Calculated properties

hybrid DFT (HSE06) gives BaGaSbF (P4/nmm) a calculated band gap with SOC of 0.00 eV. r2SCAN+rVV10 gives C7H15BrN2O (P21) a N 2p orbital occupancy per atom of 3.0, a VBM-referenced center of mass of the occupied N 2p partial DOS of -4.00 eV, a Br 4p orbital occupancy per atom of 5.7 and a VBM-referenced center of mass of the occupied Br 4p partial DOS of -0.18 eV. DFT (r2SCAN) predicts that LaPdAl (P-62m) has a volume per atom of 22.0 Å^3/atom. r2SCAN+U predicts that CaAgCuF6 (P-1) has a ⟨V_Bader⟩(Ag) of 16.0 Å^3, a ⟨V_Bader⟩(Ca) of 12.0 Å^3, a ⟨V_Bader⟩(Cu) of 9.1 Å^3 and a ⟨V_Bader⟩(F) of 14.5 Å^3. DFT (r2SCAN) predicts that Ca2Ag2US6 (C2/m) has a r²SCAN energy gap without spin-orbit interaction of 0.51 eV. hybrid DFT (HSE06) gives CaLa2RhO6 (P2_1/c) a calculated bandgap of 1.66 eV. DFT (r2SCAN) predicts that Y5AgAu2 (I4/mcm) has a mean Bader effective charge Q_B of Y of 1.43 e, a mean Bader effective charge Q_B of Ag of -2.14 e and a mean Bader effective charge Q_B of Au of -2.45 e. r2SCAN with spin–orbit coupling predicts that C13H16Ru (P-1) has a valence-band spin-splitting energy of 0.00 meV, an α (VB spin splitting) of 0.00 eV Å, a CB spin splitting of 0.00 meV and a k-linear conduction-band spin-splitting coefficient of 0.00 eV Å. DFT (r2SCAN) predicts that Mg2Ni7Al12 (P-6) has a real part of the relative permittivity at 633 nm of -3.2 and an imaginary permittivity ε″ at 633 nm of 20. DFT (r2SCAN) gives Ca2Pt3AuAl4 (P-4m2) an unscreened free-electron (Drude) plasma energy of 4.97 eV, a lowest of the three principal unscreened plasma energies of 3.85 eV, a lowest plasmon excitation energy of 11.91 eV, a quasi-static Q_LSPR (−ε_1/ε_2) at 633 nm of 1.1, a solar absorptance at zero transmittance of 27 % and a daylight transmission at 10 nm thickness of 34 %. DFT (r2SCAN) predicts that Ag3Au4Ga (I4/mmm) has a real part of the relative permittivity at 633 nm of -15 and an imaginary permittivity ε″ at 633 nm of 7.0. DFT (r2SCAN) gives CaNiRh2C (P4/mmm) a shear modulus G of 76.1 GPa, a Young's modulus of elasticity of 200 GPa, a Poisson coefficient of 0.31, a density ρ of 7.86 g/cm^3, a K of 179 GPa and an A^U of 0.14. r2SCAN+rVV10 gives ZrH2Cl3 (P6_3/mmc) a volume per atom of 22.2 Å^3/atom. DFT (r2SCAN) predicts that YbCdSn (P-62m) has a DOS at E_F with SOC of 0.51 per eV per atom. DFT (r2SCAN) gives Sc2MoRu5B2 (P4/mbm) a R(450 nm) of 57 %, a R(550 nm) of 58 %, a R(633 nm) of 56 % and a R(650 nm) of 56 %. r2SCAN+rVV10 shifted to the HSE06 gap gives AsI (C2/m) a long-wavelength refractive index of 3.19, an optical dielectric constant of 10.2, a real refractive index (589 nm) of 3.91, a long-wavelength Δn of 0.760, a Δn at 589 nm of 1.466 and a direct absorption onset at α = 1 μm⁻¹ of 1.45 eV.